Computed values

a 5-layer stack of WS2 in AbA BcB CaC AbA BaB stacking, sites lettered from the bottom, anions in capitals by DFT (LDA) (remark: not checked against measurements) => lattice constant (fixed at the monolayer value) 3.131 Å, out-of-plane potential difference (top minus bottom, in vacuum) -237.6 mV, out-of-plane dipole moment per unit area P_2D (positive upward) -2.104 pC/m
5L MoS$_{2}$ (AbA BaB AcA BaB AbA), stacking sequence read from the bottom up, capital letters denote anions by DFT (LDA) (remark: not checked against measurements) => lattice constant (fixed at the monolayer value) 3.120 Å, out-of-plane potential difference (top minus bottom, in vacuum) 0.0 mV, out-of-plane dipole moment per unit area P_2D (positive upward) 0.000 pC/m
parallel-oriented WSe$_{2}$ bilayer during a lateral shift of its top layer from AbA BcB to AbA CaC stacking, layers pressed together at 0.5 GPa, registry given from bottom to top, anions as capital letters by optB86b-vdW (remark: not checked against measurements) => lattice constant (fixed at the monolayer value) 3.297 Å, change in the vacuum-to-vacuum electric potential difference, top minus bottom 115.7 mV, 2D switchable OOP polarization (half the absolute change in dipole moment per area) 0.512 pC/m, 2D elastic stiffness constant C$_{11}$ of the monolayer 125.7 N/m, 2D elastic stiffness constant C$_{12}$ of the monolayer 22.8 N/m
5-layer stack of BN in Ab Bc Cb Bc Ab stacking, stacking sequence read from the bottom up, capital letters denote anions by r2SCAN+rVV10 => lattice constant (fixed at the monolayer value) 2.498 Å